{"formula": "ligand redistribution WH(CH₃)₅(g) + SiH₄(g) → WH₂(CH₃)₄(g) + SiH₃CH₃(g)", "xc": "transition-state theory with Eckart tunneling on ωB97M-V//ωB97X-D3(BJ)", "remark": "not checked against measurements", "base-10 logarithm of the limiting high-pressure rate constant k∞ in cm³ molecule⁻¹ s⁻¹ at 100 °C": -19.9, "base-10 logarithm of the limiting high-pressure rate constant k∞ in cm³ molecule⁻¹ s⁻¹ at 200 °C": -18.8, "base-10 logarithm of the limiting high-pressure rate constant k∞ in cm³ molecule⁻¹ s⁻¹ at 300 °C": -18.1, "base-10 logarithm of the limiting high-pressure rate constant k∞ in cm³ molecule⁻¹ s⁻¹ at 400 °C": -17.5}